DFT results

| Crystal | System | Functional | Remark | N–C bond length [Å] | N–Si bond length [Å] | Height h above the top non-H atom of the adsorbate-free slab [Å] |
|---|---|---|---|---|---|---|
| bare β-Ga2O3(010) | N atom (in C4H12N2Si; bonded to 2 C and Si) of reacted SiH(NMe2)3 (split into C4H12N2Si (on Ga and O), H (on Ga) and C2H6N (on Ga)), coverage 0.73 per nm² | r2SCAN+rVV10 | the surface is metastable, as it has a lower form; other products may be lower | 1.46 | 1.69 | 2.7 |
| p(2×1)-O/Mo(110) (0.5 ML, threefold hollow) | N atom (bonded to 2 C and Si) of intact adsorbed SiH3(NMe2), surface coverage 0.89 nm⁻² | r2SCAN+rVV10 | at best metastable, as a reacted form is lower | 1.46 | 1.69 | 2.8 |